- CuAl2PN4 in #121: DFT-r2SCAN net spin moment 0.00 Bohr magnetons per atom